DFT results

crystal & symmetry & case & theory & density of states N(E) averaged over approximately E$_F$ ± 0.2 eV [states/eV per atom] & spin polarization near E$_F$ [%] & maximum local spin moment [μB] \\
\hline
Co$_3$Si$_2$ & R$\bar{3}$m & same cell size and shape as Co$_3$Ge$_2$ & HSE06 hybrid DFT & 0.436 & -33.12 & 1.891 \\